Calculated properties

bilayer of α-In2Se3-type Ga2S3 (fourfold side down) in AbBcA BcCaB stacking, anion positions in capital letters, lowest atomic plane first by optB86b-vdW (remark: not checked against measurements; sensitive to the choice of valence shells) => vdW gap d_vdW (atomic plane to atomic plane) 3.071 Å
WOCl2 adsorbate on W(110) by r2SCAN+rVV10//rev-vdW-DF2 (remark: the same calculation in rev-vdW-DF2 missed its lab check on binding energies; may be bound too weakly, as this method favours another spin; some starts fell apart, so it may be short-lived) => ΔG of adsorption at 200 °C and a pressure of 10 Pa, harmonic adsorbate model -4.03 eV, ΔG of adsorption at 300 °C and a pressure of 10 Pa, harmonic adsorbate model -3.74 eV, ΔG of adsorption at 400 °C and a pressure of 10 Pa, harmonic adsorbate model -3.44 eV
am-InGaZnO4, O atom (bonded to 2 In, 1 Ga and 1 Zn; 3.42 Å from the defect) at an O vacancy (charge 0; the missing O was bonded to 2 Ga and 1 Zn; nearest metals Ga at 2.3 Å, Zn at 2.7 Å, Ga at 3.1 Å, Ga at 3.2 Å and Zn at 3.5 Å) by r²SCAN (remark: such values missed their lab check; a learned potential made the glass; includes a lasting rearrangement of the glass) => C_Q(¹⁷O) -3.34 MHz, asymmetry parameter η of the electric field gradient tensor 0.82
the reaction CHCCHCHCO* → CCHCHCO* + CH* on Mo(110) by harmonic transition-state theory on optB88-vdW//rev-vdW-DF2 (remark: the same calculation in rev-vdW-DF2 missed its lab check on barriers) => decadic logarithm of the forward rate coefficient in s⁻¹ at 200 °C 5.0, decadic logarithm of the forward rate coefficient in s⁻¹ at 300 °C 6.5, decadic logarithm of the forward rate coefficient in s⁻¹ at 400 °C 7.5, log10 of the site-normalized backward rate constant in s⁻¹ at unit coverages, 300 °C 4.3
(111)-oriented CoSi2 with a bare surface ending in the atomic planes Si, Co, Si, Hf atom (bonded to 4 N, and to 3 Co of the surface) of intact adsorbed Hf(NMe2)4, surface concentration Γ = 0.91 nm⁻² by r2SCAN ΔSCF on r2SCAN+rVV10 geometries (remark: not checked against measurements; less sure for a transition metal in a compound) => core-level Hf 4f7/2 binding-energy shift (relative to Hf bonded to 4 N in gaseous Hf(NMe2)4, after adding the adsorbate-free surface's work function) 0.90 eV, initial-state part of the Hf 4f7/2 shift (relative to Hf bonded to 4 N in gaseous Hf(NMe2)4, after adding the adsorbate-free surface's work function) 3.36 eV, final-state (screening) part of the Hf 4f7/2 shift (relative to Hf bonded to 4 N in gaseous Hf(NMe2)4, after adding the adsorbate-free surface's work function) -2.46 eV
the gas-phase reaction MoO2Br2 + cyclo[NHSiH2NHSiH2] → MoO(cyclo[NSiH2NHSiH2])(OH)Br2, second reactant: a molecular model of a silazane ring of two Si; surface modeled: silicon nitride by ωB97M-V//ωB97X-D3(BJ) (remark: not checked against measurements; a structure keeps a stray imaginary mode) => H(TS) − H(separated reactants) at 298 K on the singlet (S = 0) surface 99.6 kJ mol⁻¹
α-Si3N4 [P31c], interstitial Na by r²SCAN (remark: this charge state isn't settled) => shortest Na–N bond length, q = -1 2.36 Å
CH2=CF → C2HF + H (gas phase), parent molecule: 1-fluorovinyl radical by PBE0-D3(BJ)//ωB97X-D3(BJ) (remark: not checked against measurements) => BDE at 0 K 2.32 eV
OH⁻-induced Si–C bond scission in SiF3–CH3 (low-k OSG cluster model) in aqueous solution, extra explicit waters: 2, etchant: 1 M, mechanism: associative by B3LYP-D4/C-PCM (remark: this method missed its lab check) => free energy difference at 25 °C between the two points that fix the ωB97M-V barrier (upper minus lower) 159.0 kJ mol⁻¹
the gas-phase reaction WF6 → WF5 + F by a collision-limit estimate on r2SCAN-D4//PBE0-D3(BJ) with Lindemann falloff (remark: not checked against measurements) => log10 of an upper bound on the rate constant in s⁻¹ at 300 °C, in 100 Pa of N2 -28.7
gaseous SbH2F, name: fluorodihydridoantimony by CCSD(T)//ωB97X-D3(BJ) (remark: not checked against measurements) => vertical ionization energy 10.28 eV, adiabatic ionization energy (rearranged cation) 9.36 eV, adiabatic electron affinity 0.31 eV, VDE (anion) 1.80 eV
Si(111), with one H on each top Si atom, etch step (*Si)SiH2F + H2O(g) → *SiH + SiH2F(OH)(g) (H2O breaking the last Si-Si back bond), 1.15 nm² cell by r2SCAN+rVV10 (remark: its k-points omit Γ, so the gap may be too wide) => vacuum-referenced energy of the slab's lowest unoccupied state after reaction and desorption of any volatile product -3.62 eV